Simulation summary

ZrTi2Co3Cu6 [Fmmm] / DFT (r2SCAN) / D(E) averaged from about 0.4 eV below to about 0.4 eV above EF: 0.404 states/eV per atom / G_Hill: 59.01 GPa / Young's modulus E in the Hill approximation: 159.3 GPa / energy relative to the composition-weighted average of ZrCoCu2 and TiCoCu2 in their I4/mmm forms: 9.040 meV per atom / Voigt-Reuss-Hill Poisson ratio ν_VRH: 0.350 / speed of sound (longitudinal, polycrystalline): 5.549 km/s
GaIn12Sn3 [P4/mmm], neutral tin-on-indium antisite defect (site 5 of 5), 32-atom cell / DFT (r2SCAN) (remark: doubtful) / D(E) averaged from about 0.4 eV below to about 0.4 eV above EF: 0.486 states/eV per atom
COTi2 [I41/amd], nitrogen dopant on a carbon site, 1 in 8 / OFR2 / D(E) averaged from about 0.4 eV below to about 0.4 eV above EF: 0.396 states/eV per atom
Au2Mg4Zn [R-3m], neutral gold-on-magnesium antisite defect (11-fold site), 28-atom cell / N12 / D(E) averaged from about 0.4 eV below to about 0.4 eV above EF: 0.307 states/eV per atom